Crystal, Symmetry, System, experiment, Theory, Remark, E_surf [J/m2]
SiC, No. 194, "(10-10) slab, film thickness 12.4 Å", "SiC (hexagonal, P63mc): mean surface energy 3 J/m²", PBE, doubtful: it includes the strain energy of another functional's geometry, 3.01
TiNiSi, No. 129, "(100) slab, film thickness 5.4 Å", -, PBE, -, 2.34
FeCu4Al5, No. 123, "(101) slab, film thickness 8.6 Å", -, PET-OMat-S (machine-learned potential), -, 1.58
orthorhombic CaCl2, No. 58, "(001) slab, film thickness 6.2 Å", -, PBEsol, -, 0.46
NbNi3, Pmmn, "(100) surface, 4.2 Å film", -, PET-MAD-S 1.6 (machine-learned potential), -, 2.43
Ti4InC2Sb, No. 187, "(11-20) slab, film thickness 8.0 Å", -, LDA, doubtful: it includes the strain energy of another functional's geometry, 2.21
ordered CdS0.6Se0.4, No. 160, "(11-20) slab, film thickness 8.5 Å", -, MS2, doubtful: it includes the strain energy of another functional's geometry, 0.36
L10 NiCu, P4/mmm, "(110) surface, 7.1 Å film", -, r2SCAN, doubtful: it includes the strain energy of another functional's geometry, 2.12
Al3BP4, No. 8, "(010) slab, film thickness 5.6 Å", -, MACE-MPA-0 (machine-learned potential), -, 0.60
IrPtGeSi, P21/m, "(010) surface, 3.6 Å film", -, CHGNet 0.3.0 (machine-learned potential), -, 0.92
TaSiC2, No. 186, "(10-10) slab, film thickness 5.5 Å", -, PBEsol, -, 1.90
MnCoP, No. 62, "(010) slab, film thickness 6.8 Å", -, r2SCAN, doubtful: it includes the strain energy of another functional's geometry, 2.24
Ti4Al2CN, No. 164, "(10-10) slab, film thickness 13.1 Å", -, PBE, -, 2.55
ZrNb2CN2, No. 71, "(010) slab, film thickness 4.5 Å", -, PBEsol, -, 1.50
GaAlSb2, Cm, "(010) surface, 5.5 Å film", -, PET-MAD-S 1.6 (machine-learned potential), -, 0.26
Sc2AlN3, No. 71, "(001) slab, film thickness 4.6 Å", -, PBEsol, -, 3.16
ordered Cd0.25Zn0.75O, No. 156, "(11-20) slab, film thickness 4.9 Å", -, PBE+D3(BJ), doubtful: it includes the strain energy of another functional's geometry, 1.07
In3GaN4, Cm, "(010) surface, 8.6 Å film", -, PBEsol, -, 1.42
CsNaF2, R-3m, "(11-20) surface, 7.6 Å film", -, PBEsol, -, 0.22
NaCl-type NaI, -, "(001) slab, film thickness 12.8 Å", -, PBEsol, -, 0.12
ordered Ta0.5Nb0.5P, No. 7, "(010) slab, film thickness 14.1 Å", -, r2SCAN, doubtful: it includes the strain energy of another functional's geometry, 2.40
NiFe, No. 187, "(11-20) slab, film thickness 6.2 Å", -, RPBE, doubtful: it includes the strain energy of another functional's geometry, 2.14
InAlN2, P3m1, "(11-20) surface, 5.0 Å film", -, PBEsol, -, 1.67
BaCuSbF, No. 129, "(100) slab, film thickness 4.5 Å", -, PBEsol+D3(BJ), doubtful: it includes the strain energy of another functional's geometry, 0.85